{"compound": "Ni₂₆La₃", "space_group": "P3̄m1, No. 164", "method": "DFT (r2SCAN)", "atomic volume [A^3/atom]": 12.9}